Simulation summary

* TiPt2Al(110) surface (space group P4/mmm, No. 123), film thickness 8.0 Å: HISS+SOC (remark: doubtful: it includes the strain energy of another functional's geometry) surface energy 1.92 J/m²
* Ti3W3Al2(10-10) surface (space group R32, No. 155), film thickness 8.2 Å: optB88-vdW (remark: doubtful: it includes the strain energy of another functional's geometry) surface energy 2.31 J/m²
* Co5Pt4Ni4(101) surface (space group I4/m, No. 87), film thickness 10.2 Å: DFT (r2SCAN) surface energy 2.41 J/m²
* CoAgCu2 (space group R3m), (11-20) surface, 7.8 Å film: DFT (PBEsol) surface energy 1.53 J/m²
* L10 AuCu(101) surface, film thickness 19.9 Å: DFT (PBEsol) surface energy 1.20 J/m²
* AuSnInSe3(010) surface (space group Cmcm, No. 63), film thickness 13.9 Å: r2SCAN+D3(BJ)-ATM surface energy 0.35 J/m²
* TaIr5(010) surface (space group Cmmm, No. 65), film thickness 5.8 Å: vdW-DF-cx (remark: doubtful: it includes the strain energy of another functional's geometry) surface energy 3.17 J/m²
* Rh2B (space group Pnma), (010) surface, 7.5 Å film: r2SCAN+D3(BJ) surface energy 2.49 J/m²